DFT results

Crystal & Case & Functional & Remark & Result \\
\hline
amorphous 10:1:1 indium-gallium-zinc oxide & In atom (bonded to 6 O; 3.64 Å from the defect) at interstitial H (charge +1; as a hydroxyl; nearest metals Ga at 2.4 Å, In at 2.6 Å, In at 2.8 Å, In at 2.9 Å and Zn at 3.2 Å) & LAK on r²SCAN geometries & such values missed their lab check, which had only other elements; a learned potential made the glass; includes a lasting rearrangement of the glass & ¹¹⁵In C_Q -131 MHz \\
amorphous In-Zn-O with In:Zn = 5:1 & In atom (with a share of the trapped electrons; neighbours O at 2.13, 2.27, 2.31, 2.34 and 2.49 Å; nearest metal Zn at 2.78 Å; 1.79 Å from the defect) at an O vacancy with one H 2.3 Å away (charge -1; as H on metal; the missing O was bonded to 1 In and 2 Zn; the metals nearest to the vacant site are Zn at 1.5 Å, Zn at 1.6 Å, In at 1.8 Å, In at 3.0 Å and In at 3.7 Å) & r²SCAN & such values missed their lab check, which had only other elements; a learned potential made the glass; it may ionize in a larger cell; metals trap two of the electrons, and in HSE06 such forms are almost never as stable as charge +1 & ¹¹⁵In C_Q -308 MHz; η_Q 0.19 \\
amorphous 5:1:3 indium-gallium-zinc oxide & In atom (with a share of the trapped electrons; neighbours O at 2.16, 2.29, 2.31, 2.32 and 2.43 Å; nearest metal In at 2.92 Å; 1.91 Å from the defect) at an O vacancy holding one H (charge -1; as H on metal; the missing O was bonded to 4 In; nearest metals In at 1.8 Å, In at 1.9 Å, In at 2.1 Å, In at 2.8 Å and Ga at 3.7 Å) & r²SCAN & such values missed their lab check, which had only other elements; a learned potential made the glass; it may ionize in a larger cell; metals trap two of the electrons, and in HSE06 such forms are almost never as stable as charge +1 & ¹¹⁵In C_Q 202 MHz; η_Q 0.78 \\
amorphous In-Ga-Zn oxide (In:Ga:Zn = 2:3:1) & In atom (bonded to 5 O; 3.54 Å from the defect) at an O vacancy (charge 0; the missing O was bonded to 2 In, 1 Ga and 1 Zn; nearest metals Zn at 1.6 Å, Ga at 1.7 Å, In at 2.4 Å, In at 2.6 Å and In at 3.5 Å) & LAK on r²SCAN geometries & such values missed their lab check, which had only other elements; a learned potential made the glass & ¹¹⁵In C_Q 211 MHz \\
amorphous In-Zn-O with In:Zn = 1:2 & In atom (bonded to 5 O; to 6 O without the defect; 2.61 Å from the defect) at an O vacancy (charge 0; the missing O was bonded to 2 In and 2 Zn; nearest metals In at 1.7 Å, Zn at 2.1 Å, Zn at 2.4 Å, In at 2.6 Å and Zn at 3.2 Å) & LAK on r²SCAN geometries & such values missed their lab check, which had only other elements; a learned potential made the glass; it may ionize in a larger cell & ¹¹⁵In C_Q 277 MHz \\
amorphous In-Zn-O with In:Zn = 1:1 & In atom (bonded to 6 O at 2.10 to 2.35 Å), defect-free, quenched sample 6 & r²SCAN with semicore states & such values missed their lab check, which had only other elements; a learned potential made the glass & ¹¹⁵In C_Q 249 MHz \\
amorphous 3:2:1 indium-gallium-zinc oxide & In atom (bonded to 6 O; 3.46 Å from the defect) at an O vacancy holding two H (charge +2; as one H on metal and a hydroxyl; the missing O was bonded to 2 In and 1 Ga; nearest metals In at 2.0 Å, In at 2.1 Å, Ga at 2.8 Å, Ga at 3.0 Å and Ga at 3.4 Å) & r²SCAN & such values missed their lab check, which had only other elements; a learned potential made the glass & ¹¹⁵In C_Q -226 MHz; η_Q 0.67 \\
amorphous 3:1:1 indium-gallium-zinc oxide & In atom (bonded to 5 O; 3.15 Å from the defect) at interstitial H (charge -1; as a hydroxyl; nearest metals Zn at 2.5 Å, Ga at 2.7 Å, In at 2.7 Å, Zn at 2.7 Å and In at 2.9 Å) & r²SCAN & such values missed their lab check, which had only other elements; a learned potential made the glass; it may ionize in a larger cell; metals trap two of the electrons, and in HSE06 such forms are almost never as stable as charge +1 & ¹¹⁵In C_Q 272 MHz; η_Q 0.20 \\
amorphous In-Zn oxide (In:Zn = 2:1) & In atom (bonded to 4 O; to 5 O without the defect; 2.06 Å from the defect) at an O vacancy (charge +2; the missing O was bonded to 2 In and 1 Zn; nearest metals In at 2.1 Å, Zn at 2.4 Å, In at 3.0 Å, Zn at 3.0 Å and In at 3.2 Å) & r²SCAN & such values missed their lab check, which had only other elements; a learned potential made the glass; includes a lasting rearrangement of the glass & ¹¹⁵In C_Q -302 MHz; η_Q 0.26 \\
amorphous In-Ga oxide (In:Ga = 1:1) & In atom (bonded to 6 O at 2.09 to 2.24 Å), defect-free, quenched sample 5 & LAK on r²SCAN geometries & such values missed their lab check, which had only other elements; a learned potential made the glass & ¹¹⁵In C_Q -164 MHz \\
amorphous In2O3 & In atom (bonded to 6 O at 2.10 to 2.27 Å), defect-free, quenched sample 7 & r²SCAN with semicore states & such values missed their lab check, which had only other elements; a learned potential made the glass & ¹¹⁵In C_Q -171 MHz \\
amorphous In-Zn-O with In:Zn = 1:3 & In atom (with a share of the trapped electrons; neighbours O at 2.15, 2.18, 2.33 and 2.50 Å; H at 2.40 Å; nearest metal Zn at 2.94 Å; 1.75 Å from the defect) at an O vacancy holding one H (charge -1; as H on metal; the missing O was bonded to 1 In and 3 Zn; nearest metals In at 1.7 Å, Zn at 1.9 Å, Zn at 2.0 Å, Zn at 2.2 Å and Zn at 3.1 Å) & HSE06 on r²SCAN geometries & such values missed their lab check, which had only other elements; a learned potential made the glass; it may ionize in a larger cell; metals trap two of the electrons, and in HSE06 such forms are almost never as stable as charge +1 & ¹¹⁵In C_Q -302 MHz; η_Q 0.52 \\
amorphous In-Ga-Zn oxide (In:Ga:Zn = 4:1:1) & In atom (bonded to 5 O; 3.15 Å from the defect) at interstitial H (charge -1; as H on metal; nearest metals Ga at 1.6 Å, In at 2.8 Å, In at 3.1 Å, In at 3.3 Å and Ga at 3.3 Å) & r²SCAN & such values missed their lab check, which had only other elements; a learned potential made the glass; usually not the lowest form at this charge; the sign means little, as η is near 1 & ¹¹⁵In C_Q -172 MHz; η_Q 0.95 \\
amorphous In-Ga-O with In:Ga = 1:2 & In atom (bonded to 5 O; to 6 O without the defect; 3.64 Å from the defect) at an O vacancy (charge 0; the missing O was bonded to 1 In and 2 Ga; nearest metals Ga at 1.7 Å, In at 1.8 Å, Ga at 2.4 Å, Ga at 3.4 Å and Ga at 3.4 Å) & HSE06 on r²SCAN geometries & such values missed their lab check, which had only other elements; a learned potential made the glass; it may ionize in a larger cell & ¹¹⁵In C_Q 244 MHz \\
amorphous In-Ga-O with In:Ga = 3:1 & In atom (bonded to 5 O; 3.41 Å from the defect) at interstitial H (charge -1; as a hydroxyl; nearest metals Ga at 2.3 Å, In at 2.4 Å, Ga at 2.6 Å, In at 2.6 Å and In at 3.4 Å) & r²SCAN & such values missed their lab check, which had only other elements; a learned potential made the glass; it may ionize in a larger cell; metals trap two of the electrons, and in HSE06 such forms are almost never as stable as charge +1 & ¹¹⁵In C_Q -290 MHz; η_Q 0.77 \\
amorphous In-Ga oxide (In:Ga = 2:1) & In atom (bonded to 5 O; 3.66 Å from the defect) at an O vacancy holding one H (charge -1; as H on metal; the missing O was bonded to 2 In and 1 Ga; nearest metals Ga at 1.9 Å, In at 2.2 Å, In at 2.3 Å, In at 3.0 Å and In at 3.6 Å) & r²SCAN & such values missed their lab check, which had only other elements; a learned potential made the glass; it may ionize in a larger cell; metals trap two of the electrons, and in HSE06 such forms are almost never as stable as charge +1; includes a lasting rearrangement of the glass & ¹¹⁵In C_Q -273 MHz; η_Q 0.79 \\
amorphous 5:1:6 indium-gallium-zinc oxide & In atom (bonded to 5 O; 3.91 Å from the defect) at an O vacancy holding one H (charge -1; as H on metal; the missing O was bonded to 2 In and 2 Zn; nearest metals Zn at 2.0 Å, In at 2.0 Å, Zn at 2.2 Å, In at 2.4 Å and Zn at 3.1 Å) & r²SCAN & such values missed their lab check, which had only other elements; a learned potential made the glass; it may ionize in a larger cell; metals trap two of the electrons, and in HSE06 such forms are almost never as stable as charge +1 & ¹¹⁵In C_Q -123 MHz; η_Q 0.67 \\
amorphous InGaZnO4 & In atom (with a share of the trapped electrons; neighbours O at 2.07, 2.20, 2.24 and 2.31 Å; H at 2.30 Å; nearest metal In at 2.80 Å; 1.95 Å from the defect) at an O vacancy with one H 2.3 Å away (charge -1; as H on metal; the missing O was bonded to 3 In and 1 Ga; the metals nearest to the vacant site are In at 1.9 Å, In at 1.9 Å, Ga at 2.1 Å, In at 2.6 Å and Ga at 3.6 Å) & HSE06 on r²SCAN geometries & such values missed their lab check, which had only other elements; a learned potential made the glass; it may ionize in a larger cell; metals trap two of the electrons, and in HSE06 such forms are almost never as stable as charge +1 & ¹¹⁵In C_Q -301 MHz; η_Q 0.25 \\
amorphous 1:2:1 indium-gallium-zinc oxide & In atom (bonded to 5 O at 2.07 to 2.27 Å), defect-free, quenched sample 5 & LAK on r²SCAN geometries & such values missed their lab check, which had only other elements; a learned potential made the glass & ¹¹⁵In C_Q 175 MHz \\
amorphous 2:1:2 indium-gallium-zinc oxide & In atom (bonded to 6 O; 3.24 Å from the defect) at interstitial H (charge -1; as H on metal; nearest metals Zn at 1.7 Å, Zn at 1.8 Å, In at 3.0 Å, Ga at 3.0 Å and In at 3.2 Å) & LAK on r²SCAN geometries & such values missed their lab check, which had only other elements; a learned potential made the glass; usually not the lowest form at this charge & ¹¹⁵In C_Q -193 MHz \\
amorphous 2:1:3 indium-gallium-zinc oxide & In atom (bonded to 5 O; 2.97 Å from the defect) at an O vacancy (charge 0; the missing O was bonded to 2 In and 1 Zn; nearest metals In at 2.0 Å, Zn at 2.3 Å, In at 2.6 Å, Zn at 2.6 Å and In at 3.0 Å) & HSE06 on r²SCAN geometries & such values missed their lab check, which had only other elements; a learned potential made the glass; it may ionize in a larger cell & ¹¹⁵In C_Q -150 MHz \\
amorphous 2:1:1 indium-gallium-zinc oxide & In atom (bonded to 6 O at 2.11 to 2.29 Å), defect-free, quenched sample 8 & LAK on r²SCAN geometries & such values missed their lab check, which had only other elements; a learned potential made the glass & ¹¹⁵In C_Q 237 MHz \\
amorphous 3:1:2 indium-gallium-zinc oxide & In atom (bonded to 5 O; to 6 O without the defect; 2.35 Å from the defect) at an O vacancy (charge +2; the missing O was bonded to 4 In; nearest metals In at 2.3 Å, In at 2.4 Å, In at 2.5 Å, In at 2.6 Å and Ga at 3.5 Å) & LAK on r²SCAN geometries & such values missed their lab check, which had only other elements; a learned potential made the glass & ¹¹⁵In C_Q -134 MHz \\